DFT results

NbMoNi6 in P-6m2, superlattice, 1/1 stacking by SevenNet-l3i5 (machine-learned potential) → cell volume per atom 12.1 Å³/atom
CuBSeS in P-4, superlattice, 2/2 stacking by evGW0@PBEsol → energy at which optical absorption first reaches 10 per micrometre 3.307 eV, R at 589 nm 25.61 %, 589 nm refractive index 3.049, optical constant k at λ = 589 nm 0.000, 193 nm refractive index 2.489, optical constant k at λ = 193 nm 1.091
Ta2NiIrP2 in Pmn21, superlattice, 2/2 stacking by MACE-MPA-0 (machine-learned potential) → cell volume per atom 13.7 Å³/atom
ZnCdAs4 in F222, superlattice, 1/1 stacking by DFT-PBEsol (remark: doubtful) → mean clamped-ion dielectric constant 17.27, static refractive index n(0) averaged over directions 4.155
Ba2HFI2 in P-4m2, 1 + 1 superlattice by HSE06@PBE → calculated band-gap energy 4.53 eV
Zr2SiGe3 in Amm2 by PET-MAD-S 1.6 (machine-learned potential) → cell volume per atom 17.7 Å³/atom
CsAlAsH in P3m1 by DFT (LDA) → elastic Debye temperature θD 272.2 K
Ta3Fe2 in I4/mmm by PET-OMat-S (machine-learned potential) → elastic constant C44 62.32 GPa, highest phonon frequency at q = 0 for the cell used in the calculation 230.4 cm-1, Poisson's ratio (Voigt–Reuss–Hill average) 0.371, speed of sound (longitudinal, polycrystalline) 4.379 km/s, vt (polycrystal) 1.984 km/s, elastic Debye temperature θD 267.0 K
Y10CP in R-3m, superlattice, 1/1 stacking by r2SCAN+D3(BJ)-ATM (remark: doubtful: it includes the strain energy of another functional's geometry) → ΔEf -0.36 eV per atom
V2FeRu in P4/mmm, superlattice, 1/1 stacking by PBEsol+SOC → DOS within ~0.4 eV of EF 1.229 states/eV per atom, highest spin moment of any atom 1.467 Bohr magnetons, maximum magnitude of the site-projected orbital moment 0.028 Bohr magnetons
Be4CoAl in F-43m by hybrid DFT (HSE06) → median energy of optical transitions 3.037 eV
BaAg2As2 in I4/mmm by DFT (r2SCAN) → ΔEf -0.59 eV per atom
B2 RuAl in Pm-3m by DFT-PBEsol → DOS within ~0.4 eV of EF 0.769 states/eV per atom
KO in Cmce by DFT-PBEsol → ΔEf -1.13 eV per atom [observed: formation enthalpy -494.1 kJ/mol for K2O2 (298.15 K)]
Ti4WRu3 in P4/mmm by BLYP+SOC → DOS within ~0.4 eV of EF 0.575 states/eV per atom
MoCr5 in Cmmm by SevenNet-0 (machine-learned potential) → cell volume per atom 12.3 Å³/atom
Sn2MoWO8 in Imm2, superlattice, 1/1 stacking by BEEF-vdW (remark: doubtful: it includes the strain energy of another functional's geometry) → ΔEf -1.70 eV per atom
YScN2 in P4/nmm, superlattice, 2/2 stacking by DFT-PBEsol → Hill-averaged shear modulus GH 138.5 GPa, Hill Young's modulus EH 331.9 GPa, Poisson's ratio (Voigt–Reuss–Hill average) 0.198, speed of sound (longitudinal, polycrystalline) 8.385 km/s, vt (polycrystal) 5.146 km/s, elastic Debye temperature θD 722.0 K
HfBiTe, isolated sheet, double layer, interlayer rotation 180°, Te at the Hf top site by r2SCAN+D3(BJ) → length of lattice vector a 3.744 angstrom, average nearest-neighbor distance ⟨dNN⟩ 2.905 angstrom, out-of-plane distance between the outermost atoms 11.41 angstrom, vertical separation of the two layer centers 7.405 angstrom
Nb3Sb in Pm-3n by DFT (r2SCAN) → density 9.033 g/cm^3, average nearest-neighbor distance ⟨dNN⟩ 2.718 angstrom, length of lattice vector a 5.280 angstrom, average distance from Sb to its 12 nearest neighbors 2.952 angstrom [observed: density 8.83 g/cm³ (β-W), a = 5.262 Å (A15)]
Co2Zn2SnGe in Amm2, superlattice, 1/1 stacking by DFT (r2SCAN) → cell volume per atom 15.6 Å³/atom
Ti2Rh in I4/mmm by DFT (r2SCAN) → DOS within ~0.4 eV of EF 0.567 states/eV per atom
SiSe2 in I-42d by PBEsol+D3 → calculated band-gap energy 2.34 eV [observed: SiSe2 (phase not stated): band gap 2.4 eV]
TiNbPt2Si2 in Pmc21, superlattice, 1/1 stacking by DFT (r2SCAN) → density 10.85 g/cm^3, average nearest-neighbor distance ⟨dNN⟩ 2.476 angstrom, length of lattice vector a 3.803 angstrom, unit-cell parameter b 7.374 angstrom, length of lattice vector c 6.406 angstrom, average distance from Ti to its 15 nearest neighbors 2.957 angstrom
FrKAgAuTe2 in P3m1, superlattice, 1/1 stacking by DFT-PBEsol → incompressibility 29 GPa
ScSeF in P4/nmm by PET-MAD-S 1.6 (machine-learned potential) → ΔEf -2.85 eV per atom
HfNbPt2Si2 in Pmn21 by DFT-PBEsol → ΔEf -1.02 eV per atom
Zr2TaVN2 in P4mm by PET-OMat-S (machine-learned potential) → incompressibility 204 GPa
Ir2TeSeF2 in P3m1, 1 + 1 superlattice by DFT (r2SCAN) (remark: doubtful: it includes the strain energy of another functional's geometry) → ΔEf -0.80 eV per atom
marcasite OsN2 by DFT-PBEsol → ΔEf 0.33 eV per atom
Co2LiGe in Fm-3m by hybrid DFT (HSE06) (remark: doubtful: it includes the strain energy of another functional's geometry) → ΔEf -0.01 eV per atom
Zn4S2SeTe in I-4 by mTASK → median energy of optical transitions 7.220 eV